First-principles data

## trigonal TaHf₂C₃ [#164]
DFT-PBE results
remark: doubtful: it includes the strain energy of another functional's geometry
energy of formation: -0.91 eV per atom

## orthorhombic VZrN₂ [#44]
DFT-PBEsol results
energy of formation: -1.33 eV per atom

## hexagonal CrLaGe₃ [#194], in the ferromagnetic phase
DFT-PBEsol results
remark: doubtful: it includes the strain energy of another functional's geometry
energy of formation: -0.50 eV per atom

## LuY2O4Cl [P4/mmm]
DFT-PBE results
energy of formation: -3.27 eV per atom

## tetragonal AlTiC₂ [#123]
DFT (LDA) results
energy of formation: -0.10 eV per atom

## triclinic Si₃GeN₄SeO [#1]
DFT-PBE results
energy of formation: -0.97 eV per atom

## monoclinic Fe₂BiAlO₆ [#12]
DFT-PBEsol results
remark: not the ground state
energy of formation: -1.33 eV per atom

## cubic Ni₄Cr₃CaO₁₂ [#204]
PBE+U results
energy of formation: -1.56 eV per atom

## tetragonal Al₂ScBiO₆ [#121]
DFT-r2SCAN results
energy of formation: -2.79 eV per atom

## trigonal Sc₂GaN₃ [#164]
DFT-r2SCAN results
energy of formation: -1.52 eV per atom

## tetragonal ScInN₂ [#122]
SCAN results
remark: doubtful: it includes the strain energy of another functional's geometry
energy of formation: -0.98 eV per atom

## ε-InAu₃
DFT-PBEsol results
energy of formation: -0.14 eV per atom

## Ti4Se3Te5 [Pm]
PBE+D3(BJ) results
energy of formation: -0.84 eV per atom

## L12 SnPd₃ [#221]
MS2 results
energy of formation: -0.59 eV per atom

## rhombohedral Ga₃InO₆ [#148]
MACE-MPA-0 (machine-learned potential) results
energy of formation: -1.89 eV per atom

## trigonal TiCe₂O₆ [#164]
optB88-vdW results
remark: doubtful: it includes the strain energy of another functional's geometry
energy of formation: -3.47 eV per atom

## tetragonal NiCoF₄ [#140]
PBE+U results
energy of formation: -2.22 eV per atom

## tetragonal Co₆TiAgC₂ [#123]
MACE-MPA-0 (machine-learned potential) results
energy of formation: -0.02 eV per atom

## rhombohedral Al₄Se₃ [#166]
rev-vdW-DF2 results
energy of formation: -0.38 eV per atom

## cubic FeYS₃ [#221]
DFT-r2SCAN results
remark: doubtful: it includes the strain energy of another functional's geometry
energy of formation: -0.92 eV per atom

## rhombohedral In₃GaCd₂O₈ [#166]
DFT-PBEsol results
energy of formation: -1.57 eV per atom

## tetragonal AlInN₂ [#122]
DFT-PBE results
energy of formation: -0.59 eV per atom

## hexagonal AlGaIn₂O₆ [#187]
optB88-vdW results
remark: doubtful: it includes the strain energy of another functional's geometry
energy of formation: -2.20 eV per atom

## Ca2TiReO6 [Fm-3m]
DFT-r2SCAN results
remark: doubtful: it includes the strain energy of another functional's geometry
energy of formation: -2.77 eV per atom

## orthorhombic Sn₇C [#38]
MACE-MPA-0 (machine-learned potential) results
energy of formation: 0.36 eV per atom

## cubic CdAuSb [#216]
PET-OMat-S (machine-learned potential) results
energy of formation: -0.04 eV per atom

## trigonal GeSi₄C [#156]
DFT-r2SCAN results
energy of formation: 0.29 eV per atom

## trigonal Y₂GaN₃ [#156]
DFT-PBE results
energy of formation: -1.02 eV per atom

## orthorhombic CdSnSeTe [#25]
DFT-PBEsol results
energy of formation: -0.34 eV per atom

## tetragonal GaAlLa₂S₆ [#123]
DFT (LDA) results
remark: doubtful: it includes the strain energy of another functional's geometry
energy of formation: -1.41 eV per atom

## cubic rubidium tin tribromide [#221]
DFT (LDA) results
energy of formation: -1.41 eV per atom

## rhombohedral Nb₂TaTiN₄ [#166]
DFT-PBEsol results
energy of formation: -1.37 eV per atom